DFT (r2SCAN) predicts that Au4BiIn2 (space group C2/c) has a mean Bader basin volume (Au) of 23.2 Å³, a mean Bader basin volume (In) of 19.0 Å³ and a mean Bader basin volume (Bi) of 24.3 Å³.
DFT (r2SCAN) predicts that BaCuGe (space group Pnma) has a mean Bader basin volume (Ba) of 29.9 Å³, a mean Bader basin volume (Cu) of 19.7 Å³ and a mean Bader basin volume (Ge) of 31.5 Å³.
DFT (r2SCAN) gives O7RaU2 (space group I41/amd) a mean Bader basin volume (Ra) of 27.7 Å³, a mean Bader basin volume (U) of 14.7 Å³ and a mean Bader basin volume (O) of 14.3 Å³.
DFT (r2SCAN) predicts that Cu3Hf4Ir (space group Pmmm) has a mean Bader basin volume (Hf) of 14.5 Å³, a mean Bader basin volume (Ir) of 24.4 Å³ and a mean Bader basin volume (Cu) of 17.6 Å³.
r2SCAN+rVV10 gives C11H21N3 (space group Cc) a mean Bader basin volume (C) of 8.7 Å³, a mean Bader basin volume (H) of 6.5 Å³ and a mean Bader basin volume (N) of 13.3 Å³.
DFT (r2SCAN) predicts that Al2Pd3Sc3 (space group P63/mcm) has a mean Bader basin volume (Sc) of 12.9 Å³, a mean Bader basin volume (Pd) of 27.1 Å³ and a mean Bader basin volume (Al) of 10.4 Å³.
DFT (r2SCAN) gives As2Co4Y (space group P42/mnm) a mean Bader basin volume (Y) of 14.1 Å³, a mean Bader basin volume (Co) of 12.0 Å³ and a mean Bader basin volume (As) of 18.5 Å³.
DFT (r2SCAN) gives BRh3SiY (space group P-6m2) a mean Bader basin volume (Y) of 14.7 Å³, a mean Bader basin volume (Rh) of 17.8 Å³, a mean Bader basin volume (Si) of 10.4 Å³ and a mean Bader basin volume (B) of 8.9 Å³.
DFT (r2SCAN) predicts that GeHNi2Pu (space group Cmcm) has a mean Bader basin volume (Pu) of 19.9 Å³, a mean Bader basin volume (Ni) of 13.1 Å³, a mean Bader basin volume (Ge) of 15.6 Å³ and a mean Bader basin volume (H) of 5.3 Å³.
DFT (r2SCAN) gives HfV4In (space group F-43m) a mean Bader basin volume (Hf) of 16.3 Å³, a mean Bader basin volume (V) of 15.1 Å³ and a mean Bader basin volume (In) of 21.9 Å³.
r2SCAN+U predicts that AsCLiMnO7 (space group P21) has a mean Bader basin volume (Li) of 3.4 Å³, a mean Bader basin volume (Mn) of 6.9 Å³, a mean Bader basin volume (C) of 3.4 Å³, a mean Bader basin volume (As) of 7.7 Å³ and a mean Bader basin volume (O) of 16.3 Å³.
DFT (r2SCAN) gives CaNi9Sr2 (space group R-3m) a mean Bader basin volume (Sr) of 16.4 Å³, a mean Bader basin volume (Ca) of 12.5 Å³ and a mean Bader basin volume (Ni) of 15.0 Å³.
DFT (r2SCAN) gives BaNiS3U (space group Cmcm) a mean Bader basin volume (Ba) of 25.9 Å³, a mean Bader basin volume (Ni) of 13.3 Å³, a mean Bader basin volume (U) of 19.5 Å³ and a mean Bader basin volume (S) of 26.0 Å³.
DFT (r2SCAN) gives HfSc2Zn3 (space group P4/mmm) a mean Bader basin volume (Sc) of 12.2 Å³, a mean Bader basin volume (Hf) of 17.2 Å³ and a mean Bader basin volume (Zn) of 22.5 Å³.
r2SCAN+rVV10 predicts that Ca5P2 (space group C2/c) has a mean Bader basin volume (Ca) of 18.6 Å³ and a mean Bader basin volume (P) of 42.3 Å³.
DFT (r2SCAN) gives AuNi4Np (space group F-43m) a mean Bader basin volume (Np) of 17.4 Å³, a mean Bader basin volume (Ni) of 11.8 Å³ and a mean Bader basin volume (Au) of 18.8 Å³.
DFT (r2SCAN) gives B2Na2S5 (space group Pnma) a mean Bader basin volume (Na) of 10.7 Å³, a mean Bader basin volume (B) of 4.2 Å³ and a mean Bader basin volume (S) of 32.8 Å³.
DFT (r2SCAN) gives Mg8RuCu2 (space group Immm) a mean Bader basin volume (Mg) of 7.5 Å³, a mean Bader basin volume (Ru) of 57.2 Å³ and a mean Bader basin volume (Cu) of 40.6 Å³.
r2SCAN+rVV10 gives C16H16O3 (space group P-1) a mean Bader basin volume (C) of 9.9 Å³, a mean Bader basin volume (H) of 6.4 Å³ and a mean Bader basin volume (O) of 13.4 Å³.
DFT (r2SCAN) predicts that GaGe3La2 (space group Pmm2) has a mean Bader basin volume (La) of 23.7 Å³, a mean Bader basin volume (Ga) of 21.8 Å³ and a mean Bader basin volume (Ge) of 24.6 Å³.
DFT (r2SCAN) gives Sc4Zr2In3N3 (space group C2/c) a mean Bader basin volume (Sc) of 11.0 Å³, a mean Bader basin volume (Zr) of 15.4 Å³, a mean Bader basin volume (In) of 30.2 Å³ and a mean Bader basin volume (N) of 14.1 Å³.
r2SCAN+U+rVV10 predicts that Cs4KMn3Br12 (space group Im-3m) has a mean Bader basin volume (Cs) of 39.0 Å³, a mean Bader basin volume (K) of 18.2 Å³, a mean Bader basin volume (Mn) of 11.8 Å³ and a mean Bader basin volume (Br) of 37.6 Å³.
DFT (r2SCAN) predicts that MoPd2Si3 (space group Pmc21) has a mean Bader basin volume (Mo) of 14.9 Å³, a mean Bader basin volume (Pd) of 16.9 Å³ and a mean Bader basin volume (Si) of 12.9 Å³.
DFT (r2SCAN) predicts that europium hafnate pyrochlore has a mean Bader basin volume (Eu) of 15.2 Å³, a mean Bader basin volume (Hf) of 9.9 Å³ and a mean Bader basin volume (O) of 13.9 Å³.